ordered Sr0.5Ca1.5Au3Ag (F222) / PET-OMat-S (machine-learned potential) / highest Gamma-point phonon wavenumber of the calculated cell: 185.8 cm⁻¹
Hf2InN (R3m) / HSE06 / near-Fermi-level density of states (DOS, window half-width ≈ 0.4 eV): 0.296 states/eV per atom
NbFe4B2 (Cmmm) / HSE06 / near-Fermi-level density of states (DOS, window half-width ≈ 0.2 eV): 0.361 states/eV per atom
tetragonal perovskite BaTiO3, neutral Ti-site vacancy, 40 atoms/cell / HSE06 / calculated max. energy gap near EF: 2.356 eV / calculated occupied-unoccupied gap: 0.000 eV / net spin magnetisation per cell: 4 Bohr magnetons / maximum atom-resolved spin moment: 0.571 Bohr magnetons [experimental value: undoped BaTiO3 (perovskite, P4mm): band gap = 3.22 eV]